| crystal | space group | system | functional | remark | surface energy [J/m²] |
|---|---|---|---|---|---|
| Li₂Cu₂TiS₄ | I4̄2m, No. 121 | (001) slab, 5.6 Å slab | HISS | doubtful: it includes the strain energy of another functional's geometry | 0.40 |